Computed values

Within rev-vdW-DF2//r2SCAN+rVV10, the etch step (*N)2(*NH)Si(OH) + H2O(g) → (*N)2Si(OH)2···*NH2 (H2O adding across the Si-N back bond (to *NH)) on amorphous Si3N4 surface terminated with 4.3 NH2 and 4.3 NH per nm² (Si bound before reaction to one O (1.64 Å) and three N (1.71, 1.79 and 1.86 Å), 1.16 nm² in-plane cell) (remark: not checked against measurements; one patch of a glass that a learned potential made; one site of one small amorphous model; the surface is metastable, as it has a lower form) is found to have an adsorption energy ΔE_ads of the unreacted species (more negative = more strongly bound) of -0.68 eV.

Within HSE06-D3(BJ)//r2SCAN+rVV10, the etch step Cl2(g) → Cl (on the site's neighbour Ge) + Cl (on the site's own Si), with the surface's Si-Ge parted (the first reaction of Cl2 near the Si-Si back bond of (*Ge)(*GeH)(*Si)SiH) on Si0.5Ge0.5(100)-(2×1), with one H on each dimer atom (at a site with one Si that starts bonded to H at 1.49, Si at 2.36, Ge at 2.40 and Ge at 2.45 Å, 1.22 nm² cell) (remark: not checked against measurements; one random arrangement of the alloy) is found to have an adsorption energy ΔE_ads of the unreacted species (more negative = more strongly bound) of -0.26 eV and an energy change on forming the product from the separated reactants of -3.25 eV.

Within HSE06-D3(BJ)//r2SCAN+rVV10, the reaction H2S(g) → SH* + H* (dissociative adsorption; SH goes to the In atom and H to the P atom) at two top atoms that face each other across a trough (bare In and bare P) on clean InP(110) (1.47 nm² cell) (remark: not checked against measurements) is found to have a binding energy of the reactant to the surface (negative if bound) of -0.97 eV and an E(product) − E(separated reactants) of -1.03 eV.

The ligand transfer F* + PCl3 → Cl* + PFCl2, which hands Cl to a top Li atom (originally bonded to 5 F) on LiF(100) (1.18 nm² cell) was studied in r2SCAN+rVV10 (remark: not checked against measurements), where its adsorption energy E_ads prior to reaction, with negative values for exothermic adsorption equals -0.44 eV and its ΔE (separated reactants → separated products, most stable surface structure found) equals -0.01 eV.

The reaction GeH4(g) + H* → GeH3* + H2(g) (exchange with a surface group; the molecule's H atom bonds to the surface group's H atom, and the rest of the molecule stays on the surface) at a surface N atom on H-covered (000-1) surface of InN (H on 3 of every 4 surface atoms, 1.30 nm² slab cell) was studied in HSE06-D3(BJ)//r2SCAN+rVV10 (remark: not checked against measurements), where its E_ads of the unreacted molecule (negative = bound) equals -0.43 eV, its reaction energy from separated reactants to separated products equals 0.12 eV, its ΔE_rxn from the separated reactants to the adsorbed products, prior to desorption equals -0.01 eV and its desorption energy of the gaseous product equals 0.13 eV.

The reaction O-H* + FeCp2 → O-Fe(C5H5)* + CpH (first ligand exchange) on α-cristobalite SiO2(101) surface with a single-silanol density of 4.9 nm⁻² (1.63 nm² simulation cell) was studied in ωB97M-V//r2SCAN+rVV10 (remark: not checked against measurements), where its E_ads of the unreacted molecule (negative = bound) equals -0.77 eV, its reaction energy from separated reactants to separated products equals 0.61 eV and its reaction energy for the lowest-energy site found, between separated reactants and separated products equals 0.48 eV.

The etch step (*Si)2(*SiH)Si• + IF5(g) → (*Si)2(*SiH)SiF + IF4(g) (the dangling bond taking F from IF5) on Si(100)-(2×1), with one H on each dimer atom (1.18 nm² cell) was studied in r2SCAN+rVV10 (remark: not checked against measurements), where its adsorption energy ΔE_ads of the unreacted species (more negative = more strongly bound) equals -0.34 eV.

Within RPBE//r2SCAN+rVV10, the reaction Si2H6(g) + H* → Si2H5* + H2(g) (exchange with a surface group; the molecule's Si atom gives one of its own H atoms to the leaving group, and takes the surface's) at a surface Ge atom on H-covered Ge(110) (1.36 nm² cell) (remark: not checked against measurements) is found to have an E_ads of the unreacted molecule (negative = bound) of 0.13 eV, a reaction energy from separated reactants to separated products of 0.06 eV, a ΔE_rxn from the separated reactants to the adsorbed products, prior to desorption of 0.05 eV and a desorption energy of the gaseous product of 0.00 eV.

The reaction NH2N(CH3)2(g) → NH2* + N(CH3)2* (dissociative adsorption; NH2 goes to the N atom and N(CH3)2 to the Al atom) at two top atoms that face each other across a trough (bare Al and bare N) on clean AlN(10-10) (1.23 nm² cell) was studied in RPBE//r2SCAN+rVV10 (remark: not checked against measurements), where its binding energy of the reactant to the surface (negative if bound) equals -1.57 eV and its E(product) − E(separated reactants) equals -0.05 eV.

The reaction PH3(g) + CH3* → PH2* + CH4(g) (exchange with a surface group; the molecule's H atom bonds to the surface group's C atom, and the rest of the molecule stays on the surface) at a surface Ga atom on otherwise clean GaAs(111)A-2×2 (a neighbouring As bears H, 1.66 nm² cell) was studied in ωB97M-V//r2SCAN+rVV10 (remark: not checked against measurements), where its E_ads of the unreacted molecule (negative = bound) equals -0.60 eV, its reaction energy from separated reactants to separated products equals -0.71 eV, its ΔE_rxn from the separated reactants to the adsorbed products, prior to desorption equals -0.91 eV and its desorption energy of the gaseous product equals 0.20 eV.

The reaction B(C2H5)3(g) + NH2* → NH(B(C2H5)2)* + C2H6(g) (exchange with a surface group; the two bonds swap partners) at a surface Ga atom on (0001) surface of GaN, hydrogen-terminated away from the reaction site (75% H coverage of the top-layer atoms, H bonded to a neighbouring Ga, lateral cell area 1.05 nm²) was studied in RPBE//r2SCAN+rVV10 (remark: not checked against measurements; the surface rearranged as it relaxed), where its E_ads of the unreacted molecule (negative = bound) equals 0.32 eV, its reaction energy from separated reactants to separated products equals -0.38 eV, its ΔE_rxn from the separated reactants to the adsorbed products, prior to desorption equals -0.04 eV and its desorption energy of the gaseous product equals -0.34 eV.

The ligand transfer F* + HBr → Br* + HF, which hands Br to a top In atom (originally bonded to 3 O and 3 F) on surface-fluorinated bixbyite In2O3(111) (F coverage: 3.4 atoms/nm²) (in-plane supercell area: 1.78 nm2) was studied in HSE06-D3(BJ)//r2SCAN+rVV10 (remark: not checked against measurements; the reagent may bind far more strongly at the surface's O), where its adsorption energy E_ads prior to reaction, with negative values for exothermic adsorption equals -0.27 eV.